With r2SCAN+U, we obtain for the (011) surface of CuMoF6 (P-1) (ending in half a plane of Cu over F, from the bulk band edges) an electron affinity of 6.46 eV.

With r2SCAN, we obtain for a neutral O vacancy in Ba3Ta6Si4O26 (P-62m) (site 2d at 1/3 2/3 0.5, O-rich) a unrelaxed formation energy of 6.67 eV and a change of net moment of 0.0 μB.

Calculations on the (110) surface of Ca3Mo2O7 (Cc) (ending in O (out of CaO) over Ca (out of CaO) and MoO3 and, on the other side, ending in O (out of CaO) over Ca (out of CaO) and MoO2) with r2SCAN+U yield a mean surface energy of 1.26 J/m², a filled surface states above valence top of 0.14 eV and a mean tensile surface stress averaged over directions of 0.6 N/m.

With HSE06, we obtain for a defect pair of Ga substituting for Ge and Ga substituting for Ge in rutile GeO2 (P42/mnm) a binding energy (positive if they attract) (Ga_Ge(0) + Ga_Ge(0) → Ga_Ge–Ga_Ge(0)) of 0.24 eV, a binding energy (positive if they attract) (Ga_Ge(-1) + Ga_Ge(0) → Ga_Ge–Ga_Ge(-1)) of 0.18 eV and a binding energy (positive if they attract) (Ga_Ge(-1) + Ga_Ge(-1) → Ga_Ge–Ga_Ge(-2)) of -0.37 eV.